Simulation summary

[transition-state theory on r²SCAN+rVV10] amorphous SiO2 with 4.1 OH per nm², reaction Ru(C6H6)(chd) → Ru(C6H6)* + chd (Ru(C6H6)(chd) = (benzene)(1,3-cyclohexadiene)ruthenium) at a full inhibitor layer of bis(dimethylamino)dimethylsilane (bound by SiMe2(NMe2)2 + H* → SiC4H12N* + C2H7N; 2.1 per nm²), 1.45 nm² cell, gas at 10 Pa (remark: not checked against measurements; from a constrained structure, not a true saddle; includes a rearrangement of the surface; one patch of a glass that a learned potential made; the constraint may raise the top; the products lie above the transition state; the slab has a lower form; with estimated vibrations): log10(net TOF / s⁻¹) at 150 °C, without competing reactions = -38.2, log10(net TOF / s⁻¹) at 250 °C, without competing reactions = -30.2, log10(net TOF / s⁻¹) at 350 °C, without competing reactions = -24.8
[B3LYP-D4/C-PCM] aqueous-phase silicon–oxygen bond cleavage by HF with participation of H3O⁺ in hydrogen silsesquioxane modeled as the SiH(OH)2–OSiH3 cluster, 1 M pre-complexed etchant, +3 explicit H2O, associative route (remark: this method missed its lab check): Gibbs free energy rise ΔG (25 °C, between the two barrier-defining points of ωB97M-V) = 64.5 kJ/mol
[optB88-vdW//r²SCAN+rVV10] Ru(0001), with a quarter layer of O in hcp hollows (2×2), reaction MoO2Cl2 → MoOCl2* + O*, 1.01 nm² cell (remark: not checked against measurements): reaction energy from the separated reactants to the adsorbed products = -1.56 eV
[HSE06] InGaZnO4 (indium gallium zinc oxide) [No. 10], Sn-Li pair (Sn_In–Li_Zn), cations ordered, energetically most favourable configuration at each charge (remark: the pair may not be bound; the supercell may bias an open shell's anisotropy; a charge isn't stable at this strain; not checked against measurements): Fermi level above E_V at which the stable charge state changes between +2 and +1, with -2% biaxial strain in the (001) plane = 0.300 eV
[HSE06] beta-Si3N4 [P63/m], Ge on Si's site next to interstitial H, charge 0, spin 1/2, about Cs symmetry, nucleus: Ge with 3 N at 1.85 to 1.88 Å, part of the defect and with the most spin (remark: this charge is never the stable one): germanium-73 quadrupole coupling constant (QCC) = 15.4 MHz, asymmetry of the EFG tensor = 0.25, spin density integrated over the atom's Voronoi cell = 0.517 electrons, net s-electron spin within the atom's projector augmented-wave sphere = 0.157 electrons, p-projected spin magnetization within the atom's PAW sphere = 0.185 electrons, d contribution to the site's PAW-sphere spin magnetisation = 0.007 electrons
[HSE06//r²SCAN+rVV10] initially bare m-ZrO2(-111) after substitution of 1.5 O/nm² by 2 Br per O removed, reaction O(surface) + Br2(g) → 2 Br(surface) + 1/2 O2(g), 1.33 nm² surface cell (remark: not checked against measurements): integral reaction energy at this coverage, averaged from zero coverage = -0.47 eV
[rev-vdW-DF2] R-type 2L-BN in a sliding-induced stacking transition from Ab Bc to Ab Ca, biaxially strained by +1%, stacking written from the bottom layer up, anion sites capitalized (remark: not checked against measurements; sensitive to the choice of valence shells): E_b = 19.84 meV Å⁻², barrier height along the sliding path = 4.36 meV per unit cell, area-normalised energy barrier to interlayer sliding = 0.785 meV Å⁻², maximum interfacial shear stress between the sliding layers = 267 MPa
[r²SCAN+rVV10] free-standing (001) slab of polar orthorhombic (Pca21) HfO2 with 8 cation layers, P along c, adsorption of 1 OH⁻ on the P+ surface and 1 H⁺ on the P− surface per 26 Å² (remark: not checked against measurements; rough, as the bare film leaves this phase): E_ads per charge pair put on the faces of the bare film by taking up H2O (negative if favourable) = -0.908 eV